We ran vdW-DF-cx on a nanosheet of AlCl3 [C2/m, #12] (thickness 1 layer) and found that its ionization energy is 7.83 eV.
We ran PBE0@PBE on the (001) facet of PbCl2-type BaCl2 (9.4 Å slab) and found that its ionization energy is 8.25 eV.
When the (010) facet of In2AlAs3 [Cc, #9] (12.8 Å slab) is calculated with DFT-PBE, the ionization energy is 5.02 eV.
When the (11-20) facet of Zn3SSeTe [P3m1, #156] (8.2 Å slab) is calculated with DFT-HSE06, the ionization energy is 6.11 eV.
We ran DFT (LDA) on the (11-20) facet of Ca2SeTe [R-3m, #166] (8.7 Å slab) and found that its ionization energy is 4.36 eV.
When the (010) facet of Ge2Sb2Te5 [Cm, #8] (12.0 Å slab) is calculated with DFT-PBEsol, the ionization energy is 4.44 eV.
We ran HSE06@PBE on the (10-10) surface of InAlO3 [P63/mmc] (11.3 Å film) and found that its ionization energy is 6.82 eV.
When the (010) facet of InGaPAs [Cm, #8] (10.2 Å slab) is calculated with DFT-r2SCAN, the ionization energy is 5.30 eV.